Simulation summary

## Rh5MgAl4 (space group P4/mmm)
PET-OMat-S (machine-learned potential) results
lowest Γ-point phonon frequency excluding acoustic modes (imaginary reported as negative): 73.52 1/cm

## C10H4N4S4 (space group P21/c)
PET-MAD-S 1.6+D3(BJ) (machine-learned potential) results
lowest Γ-point phonon frequency excluding acoustic modes (imaginary reported as negative): 35.40 1/cm

## FePt4Zn (space group P4/mmm)
DFT-LDA results
lowest Γ-point phonon frequency excluding acoustic modes (imaginary reported as negative): 61.15 1/cm

## Sn2NbS6, freestanding sheet
MACE-MPA-0 (machine-learned potential) results
lowest Γ-point phonon frequency excluding acoustic modes (imaginary reported as negative): -112.4 1/cm

## CuPt-ordered GaP0.5As0.5, at 0.5 GPa
GFN1-xTB (tight binding) results
lowest Γ-point phonon frequency excluding acoustic modes (imaginary reported as negative): 58.19 1/cm

## RuIrO4 (space group Pmn21)
SevenNet-0 (machine-learned potential) results
lowest Γ-point phonon frequency excluding acoustic modes (imaginary reported as negative): 88.34 1/cm

## Li2PbSi (space group F-43m)
PET-OMAD-S (machine-learned potential) results
lowest Γ-point phonon frequency excluding acoustic modes (imaginary reported as negative): 87.94 1/cm

## SiHBr3 (space group P63)
rVV10 results
lowest Γ-point phonon frequency excluding acoustic modes (imaginary reported as negative): 34.27 1/cm